DFT results

| Compound | Space group | System | Method | Remark | Result |
|---|---|---|---|---|---|
| Ir$_3$P$_3$I$_5$Cl | P31m | - | HISS | - | calculated electronic band gap 1.17 eV |
| SnBiTe$_3$ | R$\bar{3}$ | - | HSE06+D3(BJ) | - | c$_{13}$ 19.60 GPa; c$_{33}$ 43.11 GPa; c$_{44}$ 20.27 GPa; Poisson's ratio (Voigt–Reuss–Hill average) 0.257 |
| Sc$_2$Te$_2$Se | Cc | - | r2SCAN | - | directionally averaged hole effective mass (harmonic mean) 0.248 m0; energy relative to the composition-weighted average of Sc$_2$Se$_3$ and Sc$_2$Te$_3$ in their R$\bar{3}$c forms 28.22 meV per atom |
| TaCo$_2$B$_2$ | I4/mmm | ε$_{biax}$ = -1.5% in the (110) plane | HSE03 | - | minimum optical phonon frequency ω$_{min}$ at the Γ point (imaginary modes negative) 157.4 cm^-1 |
| Pb$_7$Ge$_9$ | P3m1 | - | PBEsol | - | V/N 30.2 Å³/atom |
| cubic hafnium oxide | Fm$\bar{3}$m | - | HSE06 | - | minimum optical phonon frequency ω$_{min}$ at the Γ point (imaginary modes negative) 248.1 cm^-1 |
| Ga2AlAsSb2 | P3m1 | - | PET-MAD-S 1.6 (machine-learned potential) | - | incompressibility 54 GPa |
| AgBiSTe | R3m | on the lattice of NaBiSTe | DSH | - | calculated electronic band gap 1.08 eV |
| Pb2ZnO2BrCl | Cm | - | LDA | - | directionally averaged hole effective mass (harmonic mean) 0.863 m0; modulus of rigidity (Hill average) 20.06 GPa; polycrystalline Young's modulus (Hill) 52.40 GPa; Γ-point frequency of the computational cell's topmost phonon branch 569.5 cm^-1; energy relative to the composition-weighted average of Pb$_2$ZnO$_2$Br$_2$ and Pb$_2$ZnO$_2$Cl$_2$ in their C2/m forms 2.294 meV per atom; Poisson's ratio (Voigt–Reuss–Hill average) 0.306 |
| AuAlTe$_2$ | I$\bar{4}$2d | - | AM05 | - | heat of formation -0.23 eV per atom |
| Y$_3$AlN | Pm$\bar{3}$m | - | r2SCAN+rVV10 | - | mean density of states in a window of roughly ±0.4 eV centred on E$_F$ 0.376 states/eV per atom |
| PdFeOTe | P4/nmm | -1% [110] uniaxial strain | optB88-vdW+U | - | mean density of states in a window of roughly ±0.2 eV centred on E$_F$ 0.426 states/eV per atom; DOS spin polarization near E$_F$ -0.93 %; largest atomic spin magnetic moment 3.842 μB |
| Ba$_4$SrAu$_2$O$_8$ | I4/mmm | - | LDA | doubtful: it includes the strain energy of another functional's geometry | heat of formation -2.27 eV per atom |
| B$_2$NP | P3m1 | - | PBEsol | - | electron band mass 0.41 m0 |
| YInCu$_2$O$_4$ | P$\bar{6}$m2 | 2/2 superlattice | PBEsol | - | theoretical density 5.681 g cm⁻³; mean nearest-neighbour (NN) spacing 1.917 Å; lattice constant a 3.421 Å; unit-cell parameter c 22.78 Å; average distance from Y to its 6 nearest neighbors 2.242 Å; average distance from In to its 6 nearest neighbors 2.216 Å |
| Ba$_2$LiCu | P4/mmm | - | HSE06 | - | mean density of states in a window of roughly ±0.2 eV centred on E$_F$ 0.861 states/eV per atom |